Calculated properties

formula & system & theory & remark & result \\
\hline
gaseous GeCl2(OiPr) & name: dichloro(isopropoxo)germanium & r²SCAN-D4//ωB97X-D3(BJ) & not checked against measurements; the ion is at best metastable & adiabatic ionization energy (AIE) 7.91 eV \\
otherwise clean pseudomorphic Si0.5Ge0.5(001)-2×1 on Si (−2.0% in-plane strain) & reaction SiH2Cl* → SiHCl* + H* (decomposition of an adsorbed fragment; the group's H moves to a surface Si atom that is two bonds from its site, and its Si atom bonds to a surface Ge atom that is two bonds from its site) at the two atoms of one dimer (Si-SiH2Cl and Si-Cl), periodic surface cell, 2.36 nm² & r²SCAN+rVV10 & a state with two lone dangling bonds may have a lower, spin-polarized form; one random arrangement of the alloy & zero-point correction to ΔE_rxn 0.00 eV \\
bare hexagonal La2O3(0001) & top La atom (originally bonded to 6 O) carrying 3 OCH3 (the surface has 3 H on its O atoms), 1.20 nm² cell & r²SCAN+rVV10 & - & Bader partial charge on the lanthanum atom 2.16 e; total Bader charge of the ligands -2.27 e; outward atomic displacement of La 0.21 Å; shortest bond distance from the La atom to the surface 2.35 Å; CN of La to the surface (remaining bonds, excluding ligands) 4 \\
Pca2_1 Hf0.5Zr0.5O2 (001) slab in vacuum (6 cation layers) & polar axis c, Hf and Zr in alternate planes, 1×2 cell, with 2 × (OH⁻ added on the positive face and H⁺ added on the negative face), doped with 2 Y for Hf and 1 O vacancy per 53 Å² cell, dopants in the outermost cation layer at the polarization's positive face & one-shot HSE06 on r²SCAN+rVV10 orbitals and geometries & not checked against measurements; includes a lasting rearrangement of the host; sensitive to the arrangement of H; the k-mesh can miss a band edge & ionization energy (IE) of the surface toward which the polarization points 7.38 eV; ionization potential of the negatively polarized surface 6.30 eV; E_vac − E_CBM at the positive polar face 2.41 eV; P− surface electron affinity 1.32 eV; calculated band-gap energy (counting any surface states) 4.98 eV \\
amorphous Al2O3 with 7.2×10¹⁴ OH/cm² & HfCl4 adsorbed on a full inhibitor layer of bis(dimethylamino)dimethylsilane (bound by SiMe2(NMe2)2 + H* → SiC4H12N* + C2H7N; 1.8 per nm²), less one molecule per cell,, cell footprint 1.11 nm², gas pressure set to 10 Pa & transition-state theory on r²SCAN+rVV10 & not checked against measurements; one patch of a glass that a learned potential made; the slab has a lower form; with estimated vibrations & log10 of the equilibrium fractional coverage by the intact molecule at 250 °C, ignoring reactions 0.0 \\
aqueous Si-Si cleavage reaction between NH3 and the SiH(SiH3)2-SiH3 cluster model of silicon & direct reaction in 1 M etchant without forming an adduct, 3 extra explicit solvent waters & ωB97M-V/SMD//B3LYP-D4 & this method missed its lab check & ΔE_elec of the reactant complex vs. separated reactants -22.0 kJ/mol; electronic energy of the transition state relative to the separated reactants (Si-N forms, Si-Si breaks and H transfer) 114.4 kJ/mol; electronic energy of the product complex relative to the isolated reactants -36.6 kJ/mol \\
the gas-phase dissociative electron attachment e⁻ + YCl2(OEt) → YCl(OEt)⁻ + Cl & - & ωB97M-V//ωB97X-D3(BJ) & not checked against measurements & thermochemical threshold at 0 K 4.25 eV \\
3C-silicon carbide & carbon–silicon divacancy (V(C)–V(Si)), 3C polytype, charge +1, spin 3/2, about C3v symmetry, nucleus: Si with 3 C at 1.86 to 1.87 Å, 3.78 Å from the atom with the most spin, mean of 3 alike & PBEsol on HSE06 geometries & a state with opposed spins is lower; not HSE06's ground state; the isotropic part lacks core polarization & ²⁹Si a_iso -2.21 MHz; A_dip(²⁹Si) (A∥ = A_iso + 2A_dip) -0.56 MHz \\
P substituting for Al at the Σ7 (321)[-111] symmetric tilt grain boundary in CsCl-type RuAl & substituting on the most compressed Al site, one solute atom per 1.00 nm² & r2SCAN & not checked against measurements & energy of the segregated solute minus that of the solute on a substitutional site in bulk RuAl -0.58 eV \\
H_i in a-In-Ga-O (In:Ga = 1:5) & S1 (180-atom structural model) & HISS + transition-state theory with r²SCAN prefactors & a learned potential made the glass; the activation energy is too high, to judge by measurements & log10 of the defect diffusion coefficient in cm²/s at 100 °C, with the Fermi level at the CBM and trapping at charge -1 -20.6; log10 of the defect diffusion coefficient in cm²/s at 200 °C, with the Fermi level at the CBM and trapping at charge -1 -16.6; log10 of the defect diffusion coefficient in cm²/s at 300 °C, with the Fermi level at the CBM and trapping at charge -1 -14.0; log10 of the defect diffusion coefficient in cm²/s at 400 °C, with the Fermi level at the CBM and trapping at charge -1 -12.1 \\
interface of fcc Cu(111) with overlying CsCl-type RuAl(110) & stacking from bottom to top, 12:5 coincidence cell, strain ≤ 1.9%, close-packed rows rotated by 5° from one crystal to the next & r2SCAN & this method missed its lab check; an idealized interface; it has moments that may be an artifact & work of adhesion of RuAl on Cu 3.29 J/m2 \\
tetragonal P42/nmc HfO2 with Ca substituting 3.12% of the cation sites and charge-compensating vacancies on 1.56% of the O sites & film constrained in plane to the (111) net of the polar phase, biaxially strained by +1%, own lowest-energy orientation, alloy modeled by one Hf31CaO63 SQS & HSE06 on r²SCAN+rVV10 geometries & not checked against measurements; the tetragonal cell is distorted, and is tetragonal only on average & calculated band-gap energy (counting any defect levels) 5.97 eV \\